compound  symmetry  theory  result
tetragonal MoInSr$_{2}$O$_{6}$  I4/mmm  r2SCAN+U  average spin moment m$_{s}$ per Mo site including the moments it induces 1 μB
trigonal MgAg$_{2}$Rb$_{3}$F$_{9}$  P$\bar{3}$m1  r2SCAN shifted to the HSE06 gap  index of refraction at 589 nm for light polarized perpendicular to the c-axis 0.15; refractive index along the c axis at 589 nm 0.28